MgCdO2 [R-3m, #166] | DFT-r2SCAN | formation energy: -2.06 eV/atom
NaZrIn2 [P4/mmm, #123] | DFT-PBE | formation energy: -0.17 eV/atom
ZrTcAs [P-62m] | DFT-r2SCAN | formation energy: -0.89 eV/atom
NaCa3Cu2O6 [Cm, #8] | r2SCAN+rVV10 | formation energy: -2.18 eV/atom
Rb2LiPO4 [Cmc2_1, #36] | DFT-r2SCAN | formation energy: -2.46 eV/atom
LiMg2 [I4/mmm, #139] | DFT-r2SCAN | formation energy: -0.06 eV/atom
PbNbSe2 [P-6m2, #187] | r2SCAN+rVV10 | formation energy: -0.84 eV/atom
cadmium chloride hydroxide (Cd(OH)Cl) [P3m1, #156] | r2SCAN+D4 | formation energy: -1.32 eV/atom [lab value: Cd(OH)Cl (P63mc): formation enthalpy = -1.29 eV/atom (298 K)]
Ca2PdGe3 [P6/mmm, #191] | DFT-r2SCAN | formation energy: -0.75 eV/atom
CsLaHg2Cd2 [P-3m1, #164] | DFT-r2SCAN | formation energy: -0.34 eV/atom
Ba2PCl [R-3m, #166] | DFT-r2SCAN | formation energy: -1.97 eV/atom
Li2CaHfO4 [I-4m2, #119] | DFT-r2SCAN | formation energy: -3.01 eV/atom